{"formula": "wurtzite ZnO", "case": "C_O, defect charge -1, Cs point symmetry", "xc": "r²SCAN", "interatomic distance d_C–Zn from the defect C, averaged over 4 adjacent Zn atoms [Å]": 1.949, "net spin magnetic moment [μ_B]": 1}